The reaction O-GeCl3* + NH3 → O-GeCl2(NH2)* + HCl (co-reactant's ligand exchange; following O-H* + GeCl4 → O-GeCl3* + HCl; the grafted Ge is bonded to one O of the surface) on OH-terminated α-cristobalite SiO2(101) with 4.9 OH nm⁻² as single silanols (1.63 nm² cell) was studied in HSE06-D3(BJ)//r2SCAN+rVV10 (remark: r2SCAN+rVV10 missed its lab check on barriers), where its ΔE‡ relative to the adsorbed reactants equals 0.75 eV, its energy of the activated complex with the isolated reactants taken as zero equals -0.08 eV, its reverse activation barrier Ea,r with respect to the adsorbed products equals 0.21 eV and its overall kinetic barrier (largest E_later − E_earlier over all pairs of states, counting desorption) equals 1.02 eV.